Compound & Space group & Method & Remark & Average electron effective mass [m_0] \\
\hline
KLiZrF$_6$ & P312 & HSE06 hybrid DFT & doubtful & 5.74 \\
Rb$_2$NaIrCl$_6$ & I4/m & r2SCAN meta-GGA & doubtful & 0.75 \\
HfPt$_2$Se$_5$Te & Cm & rVV10 & doubtful: the gap is so narrow that the bands may be inverted & 0.51 \\
Mg2HgZnTe4 & P-4m2 & BEEF-vdW & - & 0.10 \\
Mg$_2$Pb$_3$S$_5$ & R-3m & DFT (PBEsol) & doubtful: the gap is so narrow that the bands may be inverted & 0.32 \\
InHgF$_3$ & Pm-3m & mBJ & - & 0.99 \\
K$_2$ThSnS$_4$ & P2/m & MGGAC & - & 0.96 \\
Ca$_3$SeTe$_2$ & Immm & rev-vdW-DF2 & doubtful & 0.34 \\